Formula & Symmetry & Case & Functional & Remark & ¹⁷⁷Hf Fermi contact hyperfine interaction [MHz] & Dipolar ¹⁷⁷Hf hyperfine coupling constant T (A∥ = a$_{iso}$ + 2T) [MHz] \\
\hline
monoclinic hafnium(IV) oxide & P2$_1$/c & indium–vacancy defect pair (In$_\text{Hf}$–V$_\text{O}$), charge +2, spin 1/2, on the O site with 3 Hf at a mean 2.08 Å, about C1 symmetry, nucleus: Hf with 7 O at 2.04 to 2.26 Å, 4.56 Å from the atom with the most spin & r²SCAN on HSE06 geometries & the isotropic part lacks core polarization & 1.77 & 1.63 \\